Calculated properties

Task: estimate the transition-state theory on rev-vdW-DF2//r2SCAN+rVV10 result for the reaction [C6H17N2Si]* + Mo(CO)6 → [C6H17N2Si]Mo(CO)5* + CO at a full inhibitor layer of bis(dimethylamino)dimethylsilane (bound by SiMe2(NMe2)2 → SiC6H17N2* + ½ H2; 2.0 per nm²) on clean Mo(110) surface (1.54 nm² supercell, gas pressure 10 Pa) (remark: not checked against measurements; an unconfirmed saddle; other bonds change too; with estimated vibrations).
Answer: log10 of the rate constant of the reaction from the adsorbed state in s⁻¹ (250 °C) -9.8

Task: estimate the transition-state theory on HSE06-D3(BJ)//r2SCAN+rVV10 result for tetrakis(dimethylamido)hafnium adsorbed on a full inhibitor layer of (3-aminopropyl)triethoxysilane (bound by APTES + H* → SiC7H18NO2* + C2H6O; 1.7 per nm²) on amorphous HfO2 with 6.7 OH/nm² (slab cell with a surface area of 1.19 nm²) (remark: not checked against measurements; one patch of a glass that a learned potential made; with estimated vibrations).
Answer: Arrhenius activation energy of molecular desorption (250 °C) 0.85 eV, log10 of the rate constant of molecular desorption in s⁻¹ (150 °C) 8.9, log10 of the rate constant of molecular desorption in s⁻¹ (250 °C) 10.9 and log10 of the rate constant of molecular desorption in s⁻¹ (350 °C) 12.2

Q: What does transition-state theory on rev-vdW-DF2//r2SCAN+rVV10 give for the reaction [C7H5O2]* + MoCl5 → Cl* + [C7H5O2]MoCl4 at a full inhibitor layer of benzoic acid (bound by PhCOOH + OH* → C7H5O2* + H2O; 3.4 per nm²), less one molecule per cell, on amorphous SiO2 with 4.1 OH/nm² (1.45 nm² supercell, gas pressure 10 Pa) (remark: not checked against measurements; one patch of a glass that a learned potential made; the slab has a lower form; with estimated vibrations)?
A: The log10 of the net rate per site in s⁻¹, ignoring competing reactions (250 °C) is -10.9, the log10 of the net rate per site in s⁻¹, ignoring competing reactions (400 °C) is -8.8 and the log10 of the net rate per site in s⁻¹, ignoring competing reactions (550 °C) is -7.4.

Q: What does ωB97M-V//r2SCAN+rVV10 give for MoO2Cl2 adsorbed on a full inhibitor layer of pinacolborane (bound by HBpin + H* → BC6H12O2* + H2; 2.7 per nm²), less one molecule per cell, on amorphous Al2O3 with 7.2 OH/nm² (slab cell with a surface area of 1.11 nm²) (remark: not checked against measurements; includes a rearrangement of the surface; one patch of a glass that a learned potential made; the slab has a lower form)?
A: The molecular adsorption energy (negative if bound) is -1.58 eV.

Q: What does transition-state theory on optB88-vdW//r2SCAN+rVV10 give for the reaction [C3H2N2]H* + HfCl4 → [C3H2N2]HfCl3* + HCl at a full inhibitor layer of imidazole (bound by imidazole → C3H3N2* + ½ H2; 6.1 per nm²), less one molecule per cell, on clean Cu(111) surface (1.48 nm² supercell, gas pressure 10 Pa) (remark: not checked against measurements; with estimated vibrations)?
A: The log10 of the net rate per site in s⁻¹, ignoring competing reactions (150 °C) is -10.6, the log10 of the net rate per site in s⁻¹, ignoring competing reactions (250 °C) is -8.6 and the log10 of the net rate per site in s⁻¹, ignoring competing reactions (350 °C) is -7.2.

Task: estimate the optB88-vdW//r2SCAN+rVV10 result for bis(ethylcyclopentadienyl)ruthenium adsorbed on a full inhibitor layer of p-toluidine (bound by toluidine → C7H8N* + ½ H2; 1.9 per nm²) on clean Ru(0001) surface (slab cell with a surface area of 1.57 nm²) (remark: not checked against measurements).
Answer: molecular adsorption energy (negative if bound) -1.02 eV

Q: What does transition-state theory on rev-vdW-DF2//r2SCAN+rVV10 give for the reaction Ru(tmm)(CO)3 → Ru(tmm)(CO)2* + CO* (Ru(tmm)(CO)3 = tricarbonyl(trimethylenemethane)ruthenium) at a full inhibitor layer of diethyl sulfide (bound by Et2S → C2H5S* + C2H5*; 2.2 per nm²) on clean TiN(100) (1.78 nm² supercell, gas pressure 10 Pa) (remark: not checked against measurements; a higher saddle may lie on the way; an unconfirmed saddle; its electronic state is in doubt; other bonds change too; the product can fall back, so it assumes a further step that takes 1 s; with estimated vibrations)?
A: The log10 of the net rate per site in s⁻¹, ignoring competing reactions (150 °C) is -17.6, the log10 of the net rate per site in s⁻¹, ignoring competing reactions (250 °C) is -15.4 and the log10 of the net rate per site in s⁻¹, ignoring competing reactions (350 °C) is -15.0.

Task: estimate the transition-state theory on optB88-vdW//r2SCAN+rVV10 result for the reaction MoCl5 → MoCl4* + Cl* at a full inhibitor layer of butanethiol (bound by BuSH → C4H9S* + ½ H2; 6.1 per nm²) on clean W(110) surface (1.48 nm² supercell, gas pressure 10 Pa) (remark: not checked against measurements; each molecule is taken to wait as the bound ion; from a constrained structure, not a true saddle; the adsorbed precursor is ionized, so this holds only at about one per cell; the inhibitors move aside, over an unknown barrier; the top may be a constrained point on the way into the layer; with estimated vibrations).
Answer: log10 of the rate constant of the reaction from the adsorbed state in s⁻¹ (400 °C) -16.4